Calculated properties

At the PBEsol (partly with r²SCAN force constants) + T-matrix and Boltzmann transport level, N_i in diamond cubic silicon (q = +1, defect density 1×10²⁰ cm⁻³, without phonon-carrier scattering) (remark: the same calculation in r2SCAN missed its lab check on dopants that give free carriers; from a small supercell, whose images affect the defect strongly; rough, as an atom is too loosely held to be harmonic) shows a mode-averaged phonon-defect scattering rate at 1 THz with only the interatomic force constants (IFCs) perturbed of 1.1 ns⁻¹, a mode-averaged phonon-defect scattering rate at 1.5 THz with only the interatomic force constants (IFCs) perturbed of 18 ns⁻¹, a mode-averaged phonon-defect scattering rate at 2 THz with only the interatomic force constants (IFCs) perturbed of 240 ns⁻¹, a mode-averaged phonon-defect scattering rate at 3 THz with only the interatomic force constants (IFCs) perturbed of 83 ns⁻¹, a mode-averaged phonon-defect scattering rate at 4 THz with only the interatomic force constants (IFCs) perturbed of 92 ns⁻¹ and a mode-averaged phonon-defect scattering rate at 6 THz with only the interatomic force constants (IFCs) perturbed of 97 ns⁻¹.
According to ωB97M-V//ωB97X-D3(BJ), the gas-phase dissociative electron attachment e⁻ + SiH(OEt)3 → SiH(OEt)2⁻ + OEt (remark: not checked against measurements; a structure keeps a stray imaginary mode) has a 0 K thermochemical limit for the reaction of 3.81 eV.
At the HSE06 on r²SCAN geometries level, an O atom (bonded to 2 Ga and 1 Zn; 3.46 Å from the defect) at interstitial H (charge -1; as H on metal; nearest metals Zn at 1.8 Å, In at 1.8 Å, Ga at 2.6 Å, Zn at 2.9 Å and Zn at 3.0 Å) in amorphous mixed oxide of indium, gallium and zinc in the atomic proportions 1:3:2 (remark: such values missed their lab check; a learned potential made the glass; usually not the lowest form at this charge) shows a ¹⁷O C_Q of -4.85 MHz.
At the r²SCAN-D4//ωB97X-D3(BJ) level, the gas-phase dissociative electron attachment e⁻ + SnFI → SnF + I⁻ (remark: not checked against measurements) shows a 0 K thermochemical limit for the reaction of -0.14 eV.
According to CCSD(T)//ωB97X-D3(BJ), the gas-phase dissociative electron attachment e⁻ + AlHMe → AlH + CH3⁻ (remark: not checked against measurements) has a 0 K thermochemical limit for the reaction of 1.86 eV.
At the HSE06 on r²SCAN+rVV10 geometries level, a free-standing (001) film of 8 cation layers cut from monoclinic (P21/c) HfO2 (with 2 × (O replaced by 2 F) on each face per 26 Å² cell) (remark: not checked against measurements; the k-mesh can miss a band edge) shows an E_vac − E_VBM averaged over both surfaces of 10.39 eV, an EA (average of both surfaces) of 4.64 eV and a theoretical band gap (counting any surface states) of 5.7 eV.
At the LDA level, the tetragonal P42/nmc phase of Hf0.5Zr0.5O2 with La (6.25% of cation sites) and Ga (6.25% of cation sites), charge-balanced by vacancies on 3.12% of the O sublattice (zero pressure, one Hf14Zr14La2Ga2O62 SQS) (remark: the same calculation in r2SCAN+rVV10 missed its lab check) shows a ΔE relative to the polar Pca2_1 phase of -31.8 meV per formula unit.
According to PBE0-D3(BJ)//ωB97X-D3(BJ), the gas-phase dissociative ionization e⁻ + Rh(MeCp)(CO)2 → Rh(CO)2⁺ + MeCp + 2 e⁻ (remark: not checked against measurements; a ground state's spin is unsure) has a 0 K thermochemical limit for the reaction of 11.50 eV.
At the rev-vdW-DF2 level, the reaction Rh(MeCp)* → Rh(cyclo[C(CH2)CHCHCHCH])* + H* on Rh(111) (remark: this method puts whole depositions too far uphill) shows an energy of reaction with all species adsorbed separately of -0.25 eV.
At the r2SCAN level, an extra Na atom in hydrogenated amorphous silicon carbonitride (SiCN:H) with 39% H (charge 0, mean over cells' lowest sites) (remark: this method missed its lab check; the glass is a bond-switching model; charge or spin leaves the guest in some cells) shows a nearest-neighbor distance of Na of 2.42 Å.
According to r²SCAN+rVV10, a single Zn adatom on bare α-quartz SiO2(0001), closed by siloxane bridges has a minimum adatom–O distance in the ground-state adsorption geometry of 3.49 Å, an adsorption height at the most stable site, measured from the clean surface's topmost atom of 2.86 Å, a Bader charge q in the most favorable site of 0.03 e and an abs(μ_spin) on the adatom (Hirshfeld, lowest site) of 0.00 μ_B.
According to PBEsol, Ga-substituted wurtzite Al0.75Sc0.25N (8.33% cation-site substitution) ((0001) film, equibiaxial strain +1%, one SQS realization, cell contents Al32Sc12Ga4N48) (remark: not checked against measurements) has a c-axis longitudinal speed of sound under open-circuit conditions of 8.57 km s⁻¹.
At the PW6B95-D3(BJ)//ωB97X-D3(BJ) level, the gas-phase silylation Rh(C2H4)2(acac) + SiH4 → Rh(C2H4)2(SiH3) + Hacac (Hacac: acetylacetone (enol), acac: acetylacetonate) (remark: not checked against measurements) shows a 298 K enthalpy of the transition structure for elementary step 2 of 2 on the singlet PES relative to infinitely separated reactants of 102.7 kJ mol⁻¹.
According to transition-state theory on rev-vdW-DF2//r²SCAN+rVV10, the reaction MoCl5 → MoCl4* + Cl* at a full inhibitor layer of aniline (bound by aniline → C6H6N* + H*; 4.5 per nm²) on bare (001) face of TiSi2 in the C54 structure (Strukturbericht notation) (surface cell area 1.57 nm², p = 10 Pa) (remark: not checked against measurements; from a constrained structure, not a true saddle; its electronic state is in doubt; other bonds change too; the adsorbed precursor is ionized, so this holds only at about one per cell; the inhibitors move aside, over an unknown barrier; the slab has a lower form; the top may be a constrained point on the way into the layer; with estimated vibrations) has a log10 of the rate constant from the adsorbed state in s⁻¹ at 400 °C of -6.7.
According to HSE06 on r²SCAN+rVV10 geometries, monoclinic Hf0.5Zr0.5O2, space group P21/c, with Ti substituted on 6.25% of the cation sublattice (εxx = εyy = +2% referred to the polar phase's (111) plane, this phase's own lowest-energy orientation, one SQS realization, Hf15Zr15Ti2O64) (remark: not checked against measurements) has a ΔE relative to the polar Pca2_1 film of -5.5 meV per formula unit.
According to r²SCAN + harmonic transition-state theory, V_O near the a-Al2O3/bixbyite-In2O3(001) interface (1.2 Å into the amorphous Al2O3 from interface 1, total charge 0, reaction: the O vacancy + H2 → 2 H on its cations) (remark: one path at one site in one model; an end point may not be fully relaxed; only H's modes are counted; no tunnelling; not checked against measurements) has a reverse H/D kinetic isotope effect at 125 °C of 1.5 and a reverse H/D kinetic isotope effect at 400 °C of 1.4.
According to B2GP-PLYP-D3(BJ)//ωB97X-D3(BJ), the gas-phase dissociative electron attachment e⁻ + ZnEtI → ZnI⁻ + C2H5 (remark: not checked against measurements) has a 0 K thermochemical limit for the reaction of 0.48 eV.
According to RPBE on rescaled r²SCAN geometries, O trapped at a vacancy in Ir (Fm-3m) (vacancies in equilibrium, under 1 bar each of H2O and H2, if no compound forms) (remark: not checked against measurements) has a common logarithm of the equilibrium O-to-host atom ratio in solid solution at 100 °C of -59.2, a common logarithm of the equilibrium O-to-host atom ratio in solid solution at 400 °C of -33.4 and a common logarithm of the equilibrium O-to-host atom ratio in solid solution at 800 °C of -21.3.
At the r²SCAN+rVV10 level, the reaction Si-CH3 + HF → Si-F + CH4 of one molecule with one Si-CH3 bond in organosilicate glass (SiCOH) with one methyl group to three Si (modelled as Si30C10O55H30) (at one 1.83 Å bond picked for a low product, with the attacked Si bonded to 3 O and 1 C, and the leaving C to 3 H and 1 Si at angles of 110°, 111° and 112° to the bond) (remark: the glass is a bond-switching model) shows a theoretical Eg (Γ point, unreacted cell without the molecule) of 6.20 eV, a theoretical Eg (supercell, Γ, pre-reaction complex) of 6.08 eV, a theoretical Eg (Γ point, TS) of 6.00 eV and a theoretical Γ-point electronic gap of the cell in the reaction's final state of 6.32 eV.
At the r²SCAN+rVV10 level, single Pt atom on freestanding pristine monolayer 1T-ZrS2 (at the highest point of the minimum-energy path through the sheet) shows an energy cost of deforming the sheet of 2.68 eV.
At the r²SCAN+rVV10 level, SiH3Cl on bare alpha-Al2O3(0001) (intact molecule, surface coverage 0.73 nm^-2) (remark: partly dissociated, with a bond stretched by over 18%; at best metastable, as a reacted form is lower in r2SCAN+rVV10; a bond of the surface opens) shows an energy cost of deforming the surface to its adsorbed geometry of 1.85 eV, an energy cost of distorting the adsorbate from its free geometry to its adsorbed geometry of 4.07 eV, an interaction energy of the strained adsorbate and surface in the distortion/interaction analysis of -7.58 eV, a nonlocal correlation contribution to the adsorption energy (dispersion) of -0.27 eV, a zero-point energy change upon adsorption (ΔZPE) of 0.09 eV and a highest harmonic wavenumber of the adsorbate of 2327 cm^-1.
According to optB88-vdW//rev-vdW-DF2, CH3CH* + O* → CH3C* + OH* on W(110) (remark: the same calculation in rev-vdW-DF2 missed its lab check) has an energy barrier measured from the isolated adsorbed reactants of 1.22 eV.
At the LAK level, Nb5N6 (P63/mcm) (r2SCAN structure) shows a ρ₀λ product along a (constant mean free path approximation) of 21.0 ×10⁻¹⁶ Ω m², a ρ₀λ product along c (constant mean free path approximation) of 15.0 ×10⁻¹⁶ Ω m² and a ρ0λ from the directionally averaged conductivity in the constant-mean-free-path approximation of 18.5 ×10⁻¹⁶ Ω m².
According to r²SCAN-D4//ωB97X-D3(BJ), the gas-phase dissociative ionization e⁻ + PdOBr → PdBr⁺ + O + 2 e⁻ (remark: not checked against measurements) has a 0 K thermochemical limit for the reaction of 12.34 eV.